WCo4Ni15 (P4/mmm) was studied in r2SCAN meta-GGA, where its volume equals 10.9 Å³ per atom.